Ca3SrSiGe in Pmc21
functional: DFT (PBEsol)
total energy with respect to the Pm-ordered phase: 0.480 meV atom⁻¹